{"compound": "defective CaTiO₃ (perovskite, 8 f.u. cell, 1 Ti vacancy + 2 O vacancies)", "system": "lowest arrangement found, stress-free, space group P1, pseudocubic axes a ≤ b ≤ c, single domain at 0 K and fixed strain", "method": "r2SCAN+rVV10 with PBEsol's Born charges and ε∞", "remark": "this method missed its lab check; the cell is polar, so this may be a frozen ferroelectric's response; r2SCAN+rVV10 overestimates undoped CaTiO3's permittivity", "differential permittivity along c averaged over fields from −1 to +1 MV/cm": 75.9, "change in c-axis polarization on applying 1 MV/cm along c with the stiffer polarity [μC/cm2]": 6.45, "energy-storage density W at E = 1 MV/cm (E ∥ c, stiffer polarity) [J/cm³]": 2.92, "P(1 MV/cm) − P(0) along c in the softer sense [μC/cm2]": 6.80, "capacitive energy density at a c-axis field of 1 MV/cm (dielectrically softer polarity) [J/cm³]": 2.99}